r2SCAN gives Sn3V12P [Pmmm] a volume of 14.6 Å³/atom.
r2SCAN predicts that Sn3Nb2Ta4C3 [C2/c] has a calculated electronic band gap of 0.00 eV.
r2SCAN+U shifted to the HSE06 gap gives V3CoO8 [P1] a long-wavelength refractive index of 1.87, an ε∞ of 3.50, an index of refraction n for 589 nm light of 2.06, an optical anisotropy Δn in the long-wavelength limit of 0.034, a refractive-index anisotropy at 589 nm of 0.058 and a direct optical absorption onset E_onset at 1 μm⁻¹ of 2.29 eV.
r2SCAN gives SnZn3Nb12 [Pmmm] an absorption cross section per unit volume of a small sphere in water from 400 to 700 nm of 12 μm²/μm³ and an absorption cross section per unit volume of a small sphere in water from 700 to 1350 nm of 4.1 μm²/μm³.
r2SCAN gives GaPd7As2Te2 [I4/mmm] a DOS at the Fermi level (SOC included) of 0.28 per eV per atom.
HSE06 gives Pr4Na5Ge4O16F [I-4] (remark: 4f levels left out) a calculated electronic band gap of 5.57 eV.
r2SCAN shifted to the HSE06 gap gives NpCe2Na3S6 [C2/m] a calculated onset–gap separation (E_onset − E_gap) of 0.18 eV, a direct optical absorption onset E_onset at 10 μm⁻¹ of 2.89 eV, an α_dir(589 nm) of 0.00 per μm and an ideal solar cell efficiency for a 0.5 μm thick absorber with direct absorption only of 15.8 %.
r2SCAN+rVV10 gives KPI3 [P-1] a ΔEf of -0.67 eV per atom.
r2SCAN gives Zn4Pt2Pd [I4/mmm] a plasma frequency of 4.83 eV, an rms Fermi velocity ⟨v_F²⟩^(1/2) of 7.61 ×10⁵ m/s, a ρ0λ product of 18.8 ×10⁻¹⁶ Ω m², a minimum plasma energy ħω_p of 3.75 eV, a largest intraband plasma frequency of 5.29 eV and a product of bulk resistivity and mean free path (ρ0λ) along the optimal axis of 15.6 ×10⁻¹⁶ Ω m².
r2SCAN + spin-orbit coupling predicts that SnPb5Br12 [C2/m] has a magnitude of the valence-band spin splitting of 0.00 meV, an α (VB spin splitting) of 0.00 eV Å, a spin-orbit-induced spin splitting in the conduction band of 0.00 meV and a conduction-band spin-splitting coefficient α of 0.00 eV Å.
r2SCAN predicts that Ta4Sn [C2/m] has a DOS at the Fermi level (SOC included) of 0.86 per eV per atom.
HSE06 predicts that C3H4N4O [P2_1/c] has a calculated minimum direct band gap of 5.34 eV and a calculated fundamental gap including spin–orbit effects of 5.24 eV.
r2SCAN predicts that CaScRh2 [P4/mmm] has a volume of 18.0 Å³/atom.
r2SCAN+rVV10 gives LaCmPo6 [Amm2] a n(La 5d) per atom summed over filled states of 2.0, a lanthanum 5d band centre (filled states only, Fermi level at zero) of -2.28 eV, a n(La 4f) per atom summed over filled states of 0.2, a lanthanum 4f band centre (filled states only, Fermi level at zero) of -1.22 eV, a Cm 6d orbital occupancy per atom of 2.0 and a Cm 6d band centre vs. EF (occupied states) of -2.77 eV.
r2SCAN+rVV10 predicts that Bi8Pt5I3 [C2/m] has a ρλ along the worst axis of 143 ×10⁻¹⁶ Ω m².
r2SCAN+rVV10 predicts that PdN2Se [Cmcm] has a N(EF) of 0.16 per eV per atom.
r2SCAN gives AlIrSi [Amm2] an Im ε_inter at ħω = 3 eV of 11 and an Im ε_inter at ħω = 5 eV of 12.
r2SCAN predicts that Sn3Cu4MgSr2 [P-4m2] has a DOS at the Fermi level (SOC included) of 0.41 per eV per atom.
r2SCAN+U predicts that CoK3Rb3F8 [R-3m] has a conduction-band effective mass parallel to the ab plane of 0.61 m₀ and an electron effective mass along the c axis of 0.68 m₀.
r2SCAN shifted to the HSE06 gap predicts that VO2F [P3_1] has a long-wavelength refractive index of 2.22, an ε∞ of 4.93, an index of refraction n for 589 nm light of 2.34, an optical anisotropy Δn in the long-wavelength limit of 0.189, a refractive-index anisotropy at 589 nm of 0.228 and an Abbe number Vd of 13.
r2SCAN predicts that FeRh2Al3 [P4/mmm] has a net spin moment of 0.00 μB per atom.
r2SCAN predicts that PdZr6As2 [P-62m] has a lightness in the CIE L*a*b* color space of 79, an a* coordinate in CIELAB color space of -1, a CIELAB b* of 5 and a CIELAB chroma of 5.
r2SCAN+rVV10 predicts that C15H18ClNO [P-1] has an electron effective mass at 7° from the a axis of 2.7 m₀, a me* at 3° from c of 3.9 m₀ and a me* at 2° from the (010) plane normal of 40 m₀.
r2SCAN predicts that Ti6SiC4 [Cmcm] has a N(EF) of 0.30 per eV per atom.